bare Cu(111) vs. a-SiO2 (4.1 OH/nm²), initial uptake of RuO4 after the inhibitor trimethoxy(phenyl)silane (100 Pa; a full layer wherever it stays), precursor partial pressure 10 Pa by transition-state theory on r2SCAN+rVV10 (no better than guessing on published processes) (remark: this method missed its lab check on sticking probabilities; first steps on ideal surfaces, not a film's selectivity; one patch of a glass that a learned potential made; the limits are for a further step that takes 1 s or no time; the slab has a lower form; this approach missed its lab check on selectivity; uptake on Cu(111) may be too high) => lower limit of log10 of the uptake-rate ratio Cu(111)/SiO2 at 150 °C 11.3, lower limit of log10 of the uptake-rate ratio Cu(111)/SiO2 at 250 °C 10.0, lower limit of log10 of the uptake-rate ratio Cu(111)/SiO2 at 350 °C 9.1, log10(uptake rate on Cu(111) / uptake rate on SiO2) at 150 °C, upper limit 23.4, log10(uptake rate on Cu(111) / uptake rate on SiO2) at 250 °C, upper limit 22.0, log10(uptake rate on Cu(111) / uptake rate on SiO2) at 350 °C, upper limit 21.1